First-principles data

When Sb substituting for Si in TaIrSi [Pnma] (1 in 8) is calculated with r2SCAN+SOC (remark: doubtful: it includes the strain energy of another functional's geometry), the substitution energy is 3.04 eV.

When Ga substituting for Si in Cs2SiH6 [Fm-3m] (1 in 8) is calculated with r2SCAN (remark: doubtful), the substitution energy is 2.67 eV.

When P substituting for Sb (site 3 of 4) in In3GaAl2Sb6 [Pmm2] (1 in 24) is calculated with r2SCAN, the substitution energy is -0.29 eV.

We ran HSE06 on Pb_Bi (site 2 of 3) in AgBi3O4Br2 [Amm2] (1 in every 9 substituted) and found that its substitution energy is 1.38 eV.